Pd2GeIrTe2 (Pnma) | r²SCAN | magnetic moment per atom: 0.00 μ_B/atom
(010) Pb2As2O7 surface (C2) | r²SCAN | surface energy: 0.22 J m-2